Calculated properties

When a substitutional Cr impurity at the Zn site (Cr_Zn) in zincite (ZnO) (charge +1, spin 3/2, about Cs symmetry, nucleus: Zn with 4 O at 1.95 to 2.05 Å, 3.21 Å from the atom with the most spin) is calculated with HSE06 hybrid DFT (remark: the isotropic part lacks core polarization), the isotropic ⁶⁷Zn hyperfine coupling a is 1.41 MHz and the axial ⁶⁷Zn hyperfine coupling b (A∥ = a + 2b) is 0.18 MHz.